Computed values

We ran r²SCAN molecular dynamics on one impact of a neutral 25 eV H atom on adsorbate-free TiN(100) (incidence along the surface normal, lateral distance 1.08 Å to an N at the top and 1.12 Å to a Ti 0.2 Å below the top, slab temperature 0 K) (remark: one trajectory, not a mean; leaves out the loss to the electrons, which may be larger) and found that its projectile–N d_min over the whole run is 0.54 angstrom and its projectile–Ti d_min over the whole run is 0.81 angstrom.